DD-RSH-CAM run on YAl3N4 in Cm, Na on Al's site, an ordered alloy, on the 2a site with 4 N neighbours at a mean 1.95 Å (remark: this charge state isn't settled) finished: closest sodium–nitrogen distance, charge state +4 = 2.24 Å, Na displacement from the ideal lattice site, charge state +4 = 1.66 Å, closest sodium–nitrogen distance, charge state 0 = 2.18 Å, Na displacement from the ideal lattice site, charge state 0 = 0.62 Å, closest sodium–nitrogen distance, charge state -1 = 2.23 Å, Na displacement from the ideal lattice site, charge state -1 = 0.23 Å
r2SCAN+rVV10 run on MoF6 adsorbed on Ru(0001), with a quarter layer of O in hcp hollows (2×2), coverage 0.99 per nm², intact (remark: partly dissociated, with a bond stretched by over 18%) finished: Q_Bader(adsorbate), net = -0.90 e, work function shift upon adsorption = 1.18 eV
HSE06 at r2SCAN's lattice run on c-silicon, H_i-N_Si, charge 0, C3v symmetry finished: H-Si bond distance at the defect in the 64-site cell with one k-point = 1.473 Å, average N–Si bond length (3 bonds of the defect N, 64-site supercell, single k-point) = 1.839 Å
detailed balance with unit sticking on r2SCAN+rVV10//rev-vdW-DF2 run on SiCl3F(ads) on the mixed Mo–Si termination of tetragonal MoSi2(110) (remark: the same calculation in rev-vdW-DF2 missed its lab check on binding energies) finished: log10 of the desorption rate constant in s⁻¹ at 200 °C = -0.3, log10 of the desorption rate constant in s⁻¹ at 300 °C = 2.6, log10 of the desorption rate constant in s⁻¹ at 400 °C = 4.5
LDA run on polar Pca2₁ phase of ZrO2 with 6.25 cat.% Sc and compensating vacancies on 1.56% of O sites, clamped to the polar phase's (001) plane at -1% biaxial strain, in its own lowest orientation, one quasi-random Zr30Sc2O63 cell (remark: not checked against measurements) finished: shortest lattice parameter of the pseudocubic cell = 4.965 Å, intermediate-length cell edge in the pseudocubic setting = 5.077 Å, longest pseudocubic axis = 5.149 Å
r2SCAN+rVV10 run on RuAl (110) surface, no adsorbates, etch step CHF3(g) → CHF2 (on 2 Ru) + F (on 1 Al and 1 Ru) (CHF3 breaking its C-F bond), 1.00 nm² cell (remark: not checked against measurements; a lower path may exist; r2SCAN+rVV10's magnetism here may be an artefact) finished: activation energy from the adsorbed state = 1.32 eV, ETS − E_separated reactants = 1.07 eV, activation energy of the reverse reaction = 2.35 eV, overall barrier (largest rise from any state to a later one) = 1.32 eV
r2SCAN ΔSCF on r2SCAN+rVV10 geometries run on hydroxylated α-Al2O3(0001) (15.3 bridging OH/nm²), N atom (bonded to 2 C and Zr) of intact adsorbed Zr(NMe2)4, coverage 0.73 per nm² (remark: its lab check passed, but had no case like this) finished: N 1s BE (vs. E_vac of the adsorbate-free surface, one-point calibration to experiment) = 401.50 eV
r2SCAN run on O_i in a melt-quenched a-InGaZnO4 model, dT/dt = -270 K/ps during the quench, at a site where it rests at charge 0 as a peroxide ion, with O bonded to Ga at 2.10 Å, In at 2.19 Å, Ga at 2.28 Å, and O bonded to In at 2.22 Å, In at 2.24 Å (remark: a learned potential made the glass; not checked against measurements, and a related check on crystals missed; a single hole may be bound too weakly; one site in one model; includes a lasting rearrangement of the glass) finished: effective two-electron correlation energy (U_eff) = 0.15 eV
PBEsol ΔSCF on r2SCAN+rVV10 geometries run on bare CoSi2(111), ending in a Si-Co-Si trilayer, C atom (bonded to 3 H and C) of intact adsorbed EtOH, coverage 0.91 per nm² (remark: not checked against measurements; the hole is probably overscreened in this small cell) finished: core-level C 1s binding-energy shift (relative to C bonded to 3 H and C in gaseous EtOH, after adding the adsorbate-free surface's work function) = -0.04 eV
optB88-vdW//PBE0-D3(BJ) run on the gas-phase reaction Al(N(CH3)2)Br2 → Al(N(CH3)2)Br + Br (remark: not checked against measurements) finished: 298 K enthalpy of reaction = 401.5 kJ/mol
HSE06 run on monoclinic gallium oxide, Te_O defect, in its lowest form at each charge (remark: it may have changed its form; not checked against measurements) finished: E_form(ε_biax = -2%) − E_form(ε_biax = 0), (001) plane, q = +2, EF = EV = 298 meV
PBEsol run on Mg,O-codoped wurtzite AlN with 2.08% of the cation sites occupied by Mg and 2.08% of the anion sites by O, stress-free, one quasi-random Al47MgN47O cell, uniform polarization reversal through the layered hexagonal structure (remark: the same calculation in r2SCAN+rVV10 missed its lab check; real films switch at far lower fields) finished: intrinsic coercive field from the maximum slope of the switching path, forward = 26.7 MV/cm, backward intrinsic coercive field (maximum-slope estimate from the switching path) = 26.7 MV/cm
r2SCAN run on β-silicon nitride in P63/m, #176, Zn_Si defect, charge -2 finished: minimum principal value of the onsite force-constant tensor Φii of the zinc atom = 14.1 eV/Å², middle eigenvalue of the on-site force-constant matrix of Zn = 15.8 eV/Å², largest eigenvalue of the on-site force-constant matrix of Zn = 18.9 eV/Å²
HSE06 run on 4H-silicon carbide, Fe_i defect, net spin 2 μB at charge +2 and 3 μB at charge +1, in a metastable form at charge +2 (remark: a lower electronic state was found) finished: mass-weighted atomic displacement between the relaxed +2 and +1 charge states = 1.09 amu^½ Å, maximum displacement of any atom between the q = +2 and q = +1 geometries = 0.09 Å
DD-r2SCAN run on C in Fd-3m, vacancy of C next to interstitial H, in its lowest form at each charge finished: lowest eigenvalue of the elastic dipole tensor in charge state 0 (positive for lattice expansion) = 2.7 eV, intermediate principal elastic dipole component, charge 0 (sign convention: positive = expansive) = 8.1 eV, largest principal value of the elastic dipole tensor in charge state 0 (positive for lattice expansion) = 11.5 eV
r2SCAN+rVV10 run on one Ni atom adsorbed on a freestanding 1H-MoS2 monolayer bearing one upper-surface V_S, at 4% biaxial tension, at the transition state for passing through finished: energy cost of deforming the sheet = 1.95 eV
r2SCAN run on amorphous In-Ga-Zn oxide (In:Ga:Zn = 3:1:1), Zn atom (bonded to 4 O; 2.38 Å from the defect) at interstitial H (charge +1; as a hydroxyl; nearest metals Zn at 2.4 Å, Zn at 2.4 Å, In at 2.6 Å, Zn at 2.8 Å and Zn at 2.9 Å) (remark: such values missed their lab check; a learned potential made the glass) finished: ⁶⁷Zn quadrupolar coupling constant C_Q = 22.9 MHz, electric field gradient asymmetry parameter = 0.23
ωB97M-V//ωB97X-D3(BJ) run on gaseous C7H5O2 (SMILES [O]C(=O)c1ccccc1) (remark: not checked against measurements) finished: EA_adiab = 3.58 eV
PBEsol on r2SCAN+rVV10 geometries run on perovskite SrTiO3 with 1 Zr for Ti in 4 formula units, (110) film clamped to the lattice of SrRuO3, space group P1, pseudocubic axes a ≤ b (remark: not checked against measurements; for one orientation of the dopants) finished: mean Born effective charge Z*aa of Ti = 6.57 e, average Born effective charge of Ti along the b axis = 6.60 e, average Born effective charge of Ti along the c axis = 6.71 e, mean Born effective charge Z*aa of O = -3.03 e, average Born effective charge of O along the b axis = -3.03 e, average Born effective charge of O along the c axis = -3.08 e
r2SCAN+rVV10//rev-vdW-DF2 run on the reaction Ti(NH2)I2* + H* → Ti(NH2)I* + HI* on N/Ti-terminated TiN(100) (remark: this method puts whole depositions too far uphill) finished: reaction energy with each species adsorbed separately = 2.14 eV
harmonic transition-state theory on r2SCAN+rVV10//rev-vdW-DF2 run on reaction Ti(CH3CH(CH3)O)* → Ti* + CH3CH(CH3)O* on Si-terminated C49-TiSi2(021) (axes a < c < b) (remark: the same calculation in rev-vdW-DF2 missed its lab check on barriers; the saddle has no imaginary mode on a rigid slab) finished: log10(kf/s⁻¹) at 200 °C = -5.6, log10(kf/s⁻¹) at 300 °C = -2.6, log10(kf/s⁻¹) at 400 °C = -0.5, log10(k_rev/s⁻¹) at 300 °C, per site at unit coverages = 1.6
transition-state theory on ωB97M-V//r2SCAN+rVV10 run on a-TiO2 (4.1 OH/nm²), tricarbonyl(trimethylenemethane)ruthenium adsorbed on a full inhibitor layer of pyridine (bound by pyridine + H* → C5H6N*; 1.4 per nm²), 1.46 nm² cell (remark: not checked against measurements; one patch of a glass that a learned potential made; the reference layer relaxed to a lower form; with estimated vibrations) finished: Arrhenius Ea for molecular desorption at 250 °C = 0.67 eV, log10 of the first-order rate constant for molecular desorption in s⁻¹ at 150 °C = 9.5, log10 of the first-order rate constant for molecular desorption in s⁻¹ at 250 °C = 11.1, log10 of the first-order rate constant for molecular desorption in s⁻¹ at 350 °C = 12.1
transition-state theory on rev-vdW-DF2//r2SCAN+rVV10 run on amorphous Ta2O5 with 4.7 OH per nm², reaction Ru(C6H6)(chd) → Ru(C6H6)* + chd (Ru(C6H6)(chd) = (benzene)(1,3-cyclohexadiene)ruthenium), 1.27 nm² cell, gas at 10 Pa (remark: this method missed its lab check on sticking probabilities; a lower path may exist; one patch of a glass that a learned potential made; the saddle may be that of another motion; the slab has a lower form; with estimated vibrations) finished: base-10 logarithm of the per-site net rate in s⁻¹ at 150 °C, assuming no competing reactions = -17.6, base-10 logarithm of the per-site net rate in s⁻¹ at 250 °C, assuming no competing reactions = -14.6, base-10 logarithm of the per-site net rate in s⁻¹ at 350 °C, assuming no competing reactions = -12.5, base-10 logarithm of the per-site net rate in s⁻¹ at 450 °C, assuming no competing reactions = -11.0
r2SCAN+rVV10 run on polar Pca2₁ phase of HfO2 with 6.25 cat.% Y and compensating vacancies on 1.56% of O sites, (111) film at 0% biaxial strain, one quasi-random Hf30Y2O63 cell finished: cell volume normalized per cation site = 33.51 Å^3, ⟨δ_polar⟩ of the anions from fluorite sites = 0.272 Å, mean of the two in-plane normal stresses (positive in tension) = 0.2 GPa